Computed values

Compound  System  Theory  Remark  Result
GaP:Se (F-43m, [Se] = 1.5×10²¹ cm⁻³, 6.25% of the P sublattice)  neutral dopants in a periodic supercell, lattice constants fixed at the undoped r2SCAN values, -43m site symmetry  DFT-r2SCAN  not checked against measurements  average bond length around Se 2.525 Å; displacement of the Se atom from its ideal lattice site 0.00 Å; mean nearest-neighbour distance at the substitution site in the pristine host 2.361 Å
substitutionally Se-doped InAlP₂ (P-4m2, 1.56% of P sites, 3.4×10²⁰ cm⁻³)  ordered alloy, periodic array of neutral dopants, at the undoped r2SCAN lattice, site symmetry mm2  DFT-r2SCAN  not checked against measurements  average bond length around Se 2.625 Å; shortest Se nearest-neighbor distance 2.528 Å; maximum Se–ligand bond length 2.723 Å; displacement of the Se atom from its ideal lattice site 0.01 Å; mean nearest-neighbour distance at the substitution site in the pristine host 2.463 Å
AlP:Se (F-43m, [Se] = 1.5×10²¹ cm⁻³, 6.25% of the P sublattice)  neutral dopants in a periodic supercell, lattice constants fixed at the undoped r2SCAN values, -43m site symmetry  DFT-r2SCAN  not checked against measurements  average bond length around Se 2.525 Å; displacement of the Se atom from its ideal lattice site 0.00 Å; mean nearest-neighbour distance at the substitution site in the pristine host 2.372 Å
heavily doped SiGe (F-43m) with 1.56% substitution of Si by Se ([Se] = 3.7×10²⁰ cm⁻³)  ordered alloy, neutral dopants in a periodic supercell, undoped r2SCAN lattice parameters, -43m site symmetry  DFT-r2SCAN  not checked against measurements  average bond length around Se 2.603 Å; displacement of the Se atom from its ideal lattice site 0.00 Å; mean nearest-neighbour distance at the substitution site in the pristine host 2.402 Å; average linear lattice strain if the cell were allowed to relax 0.099 %; Δa/a per unit doping concentration 2.69 Å^3; calculated bandgap shift caused solely by the dopants' lattice strain 0.005 eV